SCAN run on spinel Ga2O4Zn (space group Fd-3m), neutral missing Ga atom (V_Ga), periodic cell with 28 atoms finished: net μ_spin per cell = 3 Bohr magnetons, highest spin moment of any atom = 0.407 Bohr magnetons
DFT (PBEsol) run on CrNiO4 (space group Cmcm), Nb on the Cr site (Nb_Cr), Nb doping level: 16.7% finished: net μ_spin per cell = 10.95 Bohr magnetons, highest spin moment of any atom = 1.353 Bohr magnetons
PW91 run on B2C14CsRb (space group Cm), neutral B self-interstitial (B_i), periodic cell with 36 atoms finished: net μ_spin per cell = 1 Bohr magnetons, highest spin moment of any atom = 0.159 Bohr magnetons
DFT-LDA run on CdF2 (space group I4/mmm), O substituting for F, under -1.2% of biaxial strain in the (001) plane, 6.25% O finished: net μ_spin per cell = 1 Bohr magnetons, highest spin moment of any atom = 0.631 Bohr magnetons
HSE06 hybrid DFT run on 2H-CSi (space group P63mc), neutral missing Si atom (V_Si), periodic cell with 48 atoms finished: net μ_spin per cell = 2 Bohr magnetons, highest spin moment of any atom = 0.340 Bohr magnetons
DFT (PBEsol) run on NiO (space group R-3m), neutral Li interstitial (Li_i), periodic cell with 28 atoms (remark: doubtful: the moment doesn't fit the electron count, so bands are partly filled on this k-mesh) finished: net μ_spin per cell = 0.816 Bohr magnetons, highest spin moment of any atom = 1.243 Bohr magnetons
r²SCAN+D3(BJ) run on demicheleite-(I) (BiIS), neutral Bi antisite on the S site (Bi_S), periodic cell with 24 atoms finished: net μ_spin per cell = 0.999 Bohr magnetons, highest spin moment of any atom = 0.179 Bohr magnetons
PBE+D3(BJ) run on calcite LuBO3 (space group R-3c), Ge substituting for B, 1 in 6 finished: net μ_spin per cell = 1 Bohr magnetons, highest spin moment of any atom = 0.597 Bohr magnetons
DFT (PBEsol) run on GeN8Si5 (space group Pm), O on the N site (O_N) (site 3 of 8), 1 out of 16 finished: net μ_spin per cell = 1 Bohr magnetons, highest spin moment of any atom = 0.116 Bohr magnetons
r2SCAN meta-GGA run on As3Ga2In3Sb2 (space group Cm), neutral In antisite on the Sb site (In_Sb) (next to 4 In), periodic cell with 30 atoms (remark: doubtful) finished: net μ_spin per cell = 0.445 Bohr magnetons, highest spin moment of any atom = 0.069 Bohr magnetons
DFT (PBE) run on Cl3K2Na (space group P-3m1), Hg on the Na site (Hg_Na), 1 out of 4 finished: net μ_spin per cell = 0.996 Bohr magnetons, highest spin moment of any atom = 0.386 Bohr magnetons
DFT (PBE) run on CaO24P6Ti4 (space group R-3), neutral missing Ti atom (V_Ti) (site 1 of 2), periodic cell with 35 atoms finished: net μ_spin per cell = 4 Bohr magnetons, highest spin moment of any atom = 0.344 Bohr magnetons
DFT-LDA run on 1T-HfSe2 (space group P-3m1), Nb substituting for Hf, 1 in 9 (remark: doubtful) finished: net μ_spin per cell = 0.332 Bohr magnetons, highest spin moment of any atom = 0.133 Bohr magnetons
DFT-LDA run on GaVC2 (space group R3m), neutral V-on-Ga antisite, 28-atom cell finished: net μ_spin per cell = 0.000 Bohr magnetons, highest spin moment of any atom = 0.000 Bohr magnetons
DFT (PBE) run on HfO8Si2Sn (space group I-4m2), B on the Si site (B_Si) (site 1 of 2), B doping level: 12.5% finished: net μ_spin per cell = 1 Bohr magnetons, highest spin moment of any atom = 0.157 Bohr magnetons
r2SCAN meta-GGA run on BN, S on the N site (S_N) in a sheet, 1 out of 16 finished: net μ_spin per cell = 1 Bohr magnetons, highest spin moment of any atom = 0.048 Bohr magnetons